Calculated properties

1. a free-standing (101) film of 8 cation layers cut from polar orthorhombic (Pca21) Hf0.5Zr0.5O2, polar axis c, Hf and Zr in alternate planes, at +1.5% biaxial strain, with 1 × (OH⁻ added on the positive face and H⁺ added on the negative face) per 38 Å² cell: r²SCAN+rVV10 (remark: not checked against measurements) E_surf (mean of both faces, relative to the equally strained crystal and free H2O at 0 K) 1.49 J m⁻², energy with respect to strain-free monoclinic bulk (P21/c) and isolated H2O molecules at 0 K 496.0 meV per cation, bulk energy difference ΔE (equally strained parent crystal minus unstrained monoclinic P21/c) 55.9 meV per cation